Calculations on MoRu [#166] with WC yield a heat of formation of 0.1 eV per atom.
With PBEsol, we obtain for ordered Cs0.5Rb0.25K0.25CdP [#12] (-2% biaxial strain in the (010) plane) a volume of 29 Å³ per atom.
Calculations on Nb2Ta2W3 [#166] with PBEsol+DMFT yield a theoretical band gap of 0.0 eV.
Calculations on B4In2PSb5 [#156] (+0.75% biaxial strain in the (0001) plane) with r2SCAN+rVV10 yield a volume of 22 Å³ per atom.
With LAK, we obtain for D019 InTi3 [#194] a N(E) within ~0.2 eV of EF of 0.842 states/eV per atom.
With TASK, we obtain for aluminium sulphide (Al2S3) [#109] an electron effective mass of 0.43 m₀.
With HSE06, we obtain for ordered Ba2.5Sr0.5Ti2O7 [#38] (at 3 GPa) a theoretical minimum direct band gap of 3.427 eV.
Calculations on TaNi3AlGa [Pmma] with MACE-MPA-0 (machine-learned potential) yield a bulk modulus K of 177 GPa.
With SevenNet-0 (machine-learned potential), we obtain for Pb7STe6 [C2/m] (remark: without LO-TO splitting) an ω_max(Γ) of 149 cm^-1.
Calculations on SrPdBr6 [R-3] (+1% uniaxial strain along [1-100]) with HSE06 yield a volume of 31 Å³ per atom.
Calculations on ordered MgTiIrIn0.5Al0.5 [#115] (+0.5% biaxial strain in the (001) plane) with MVS (remark: doubtful) yield an electron effective mass of 0.96 m₀.
Calculations on LiNaRaSe4Sn [#82] with PBEsol yield a heat of formation of -1.1 eV per atom.
Calculations on Cu6In2BiSb [P-6m2] with LDA yield a volume of 17 Å³ per atom.
With rSCAN, we obtain for B5AlN4P2 [R3] (+1% biaxial strain in the (0001) plane, other dimensions held) a hole conductivity effective mass (directional harmonic mean) of 0.843 m₀, an energy relative to the unstrained structure of 3.655 meV atom⁻¹ and a mean in-plane stress σ∥ (positive = tensile) of 6.796 GPa.
Calculations on BaBi2Pd [#63] with r2SCAN+SOC yield a N(E) within ~0.2 eV of EF of 0.332 states/eV per atom.
With rVV10, we obtain for C2H12Ga2N2 [P21/c] (at 4 GPa) (remark: without LO-TO splitting) an ω_max(Γ) of 3294 cm^-1.